Simulation summary

Compound & Space group & System & Method & Remark & W_sep(with Sc) − W_sep(pure) per Sc atom for rigid cleavage [eV] & Critical stress σc for rigid cleavage, estimated at the r²SCAN peak-stress opening [GPa] & Relative change in maximum cleavage stress with respect to the pristine crystal, estimated at the separation where the r²SCAN traction peaks [%] \\
\hline
cubic Mo & Im3̄m & brittle cleavage along a (100) sheet of Sc solutes occupying Mo lattice sites, Γ_Sc = 2.52 nm⁻² (1 per 4 primitive 2D cells), cell charge q = 0, cleaved between atomic planes spaced by 1.58 Å & RPBE on rescaled r²SCAN geometries & not checked against measurements; may be of another magnetic state & -1.46 & 34.1 & -8.3 \\